Calculated properties

According to MACE-MPA-0 (machine-learned potential), a Pb-for-Ti substitution in orthorhombic calcium titanium trioxide in Pnma (1 in 8) has a substitution energy E_sub of 7.55 eV.
According to PET-OMat-S (machine-learned potential), a Zr-for-Ti substitution in Pb2TiNbO6 in P4/mmm (1 in 4) has a substitution energy E_sub of -0.63 eV.